Computed values

Task: estimate the r²SCAN result for a neutral P vacancy (VP) (site 1 of 6) in GaAl₄B₃P₈ [Cm] (32-atom cell).
Answer: largest shift of a host atom 0.491 Å

Q: What does r2SCAN+D3(BJ) give for a neutral Se self-interstitial (Seᵢ) in SnSSe [P6₃mc] (24-atom cell)?
A: The largest shift of a host atom is 0.406 Å.

Task: estimate the r²SCAN result for a neutral Zn interstitial in SnZnO2 [Pm] (32-atom cell).
Answer: largest shift of a host atom 0.938 Å

Task: estimate the r²SCAN result for a neutral vanadium self-interstitial in CsMnVCl₆ [P312] (27-atom cell).
Answer: largest shift of a host atom 1.803 Å

Q: What does r²SCAN give for a neutral K self-interstitial (Kᵢ) in Rb₂KCu₃As₂ [R3̄m] (32-atom cell)?
A: The largest shift of a host atom is 1.481 Å.

Task: estimate the r²SCAN result for a neutral Si interstitial in Ge7Si [P-4m2] (32-atom cell).
Answer: largest shift of a host atom 0.172 Å

Q: What does r²SCAN give for a neutral Cu self-interstitial (Cuᵢ) in HfZrCu₂Sn₄ [P4mm] (32-atom cell)?
A: The largest shift of a host atom is 0.664 Å.

Task: estimate the r²SCAN result for a neutral F vacancy in SrZn2F6 [P-31m] (27-atom cell).
Answer: largest shift of a host atom 0.204 Å

Q: What does HSE06 give for the neutral F interstitial (Fᵢ) in Sn₂GeSiO₈ [Imm2] (36-atom cell)?
A: The largest shift of a host atom is 1.315 Å.

Q: What does r²SCAN give for a neutral Ta interstitial in TaNb5C3 [R3] (36-atom cell)?
A: The largest shift of a host atom is 2.146 Å.

Q: What does HSE06 give for a neutral O self-interstitial (Oᵢ) in Sc₄CdZnO₈ [F4̄3m] (28-atom cell)?
A: The largest shift of a host atom is 0.751 Å.

Task: estimate the r²SCAN result for a neutral Fr self-interstitial (Frᵢ) in Fr₂LuAgBr₆ [Fm3̄m] (30-atom cell).
Answer: largest shift of a host atom 0.854 Å

Task: estimate the r²SCAN result for the neutral O interstitial (Oᵢ) in LaPdAl₁₁ [P1̄] (26-atom cell).
Answer: largest shift of a host atom 0.124 Å

Task: estimate the r²SCAN result for the neutral O interstitial (Oᵢ) in Ga₇AlAs₂Sb₆ [Cm] (32-atom cell).
Answer: largest shift of a host atom 0.392 Å

Q: What does PBEsol give for a neutral Sb interstitial in Au3Sb2 [P21/c] (30-atom cell) (remark: doubtful: the cell, or its vacuum, may be too small for this result)?
A: The largest shift of a host atom is 2.412 Å.

Q: What does r²SCAN give for the neutral H interstitial (Hᵢ) in Y₆Al₂N [Fm3̄m] (36-atom cell)?
A: The largest shift of a host atom is 0.007 Å.

Q: What does r²SCAN give for the neutral H interstitial (Hᵢ) in Ta₄Ru₅Zn [P4/mmm] (40-atom cell)?
A: The largest shift of a host atom is 0.206 Å.

Task: estimate the r²SCAN result for the neutral H interstitial (Hᵢ) in La₃AlO [Pm3̄m] (40-atom cell).
Answer: largest shift of a host atom 0.108 Å

Task: estimate the r²SCAN result for the neutral C interstitial (Cᵢ) in PtNi₅Al₆ [Cmmm] (36-atom cell).
Answer: largest shift of a host atom 0.333 Å

Q: What does r²SCAN give for the neutral H interstitial (Hᵢ) in BaNi₄Ga₆ [P6̄m2] (33-atom cell)?
A: The largest shift of a host atom is 0.323 Å.

Q: What does HSE06 give for the neutral He interstitial (Heᵢ) in Sr₃CaO₄ [Pm3̄m] (32-atom cell)?
A: The largest shift of a host atom is 0.208 Å.

Q: What does r²SCAN give for a neutral Pd interstitial in LaPdGa [P-6m2] (36-atom cell)?
A: The largest shift of a host atom is 1.266 Å.

Q: What does r²SCAN give for the neutral B interstitial (Bᵢ) in HfZr₃NbN₅ [R3m] (30-atom cell)?
A: The largest shift of a host atom is 1.450 Å.

Q: What does r²SCAN give for a neutral La vacancy (VLa) (14-fold site) in La₃Pd [Cmcm] (24-atom cell)?
A: The largest shift of a host atom is 0.304 Å.